Al1 C1 N1 Ti1 (space group P4/mmm), at the lattice parameters of VTiCN
functional: DFT (LDA)
nearest-neighbor distance averaged over all atoms: 2.054 angstrom
average distance from the Al site to its 6 nearest neighbors: 2.073 angstrom

ordered Ge₂.₅Sn₀.₅N₄ (space group Pm), (100) biaxial strain, ε = -0.5%
functional: DFT-PBE
elastic strain energy: 0.576 meV per atom
average in-plane stress (tensile positive): -1.363 GPa

WMoS3Te (space group P3m1), -3% biaxial strain in the (0001) plane
functional: PBE+D3(BJ)
strain perpendicular to the (0001) plane: 1.099 %

Al3 As1 Sb2 (space group Imm2), (001) biaxial strain, ε = -2%
functional: DFT-PBE
unit-cell edge length a: 4.206 angstrom
unit cell dimension b: 12.61 angstrom
length of lattice vector c: 6.169 angstrom
theoretical density: 4.055 g/cm3
nearest-neighbor distance averaged over all atoms: 2.544 angstrom
shortest Sb nearest-neighbour distance: 2.658 angstrom

ordered W₀.₅Mo₀.₅Se₂ (space group P-6m2), (0001)-plane biaxial strain: +2%, cell clamped out of plane
functional: DFT (LDA)
orientationally averaged effective hole mass (harmonic average): 0.807 mₑ
elastic strain energy: 10.95 meV per atom
average in-plane stress (tensile positive): 4.510 GPa

Pd1 Pt1 Si4 (space group R-3m), shear strain of +4.5% between the [1-100] and [0001] directions
functional: DFT-PBE
nearest-neighbor distance averaged over all atoms: 2.519 angstrom
shortest Pt nearest-neighbour distance: 2.521 angstrom
longest Pt–X distance (X = first-shell neighbor): 2.632 angstrom

La2InAl2Sb (space group Imm2), -1% biaxial strain in the (001) plane
functional: PET-OMat-S (machine-learned potential)
elastic strain energy: 1.320 meV per atom
average in-plane stress (tensile positive): -0.805 GPa

B1 C1 Gd2 W1 (space group P4₂/mnm)
functional: PBE+U
unit-cell edge length a: 5.985 angstrom
length of lattice vector c: 9.934 angstrom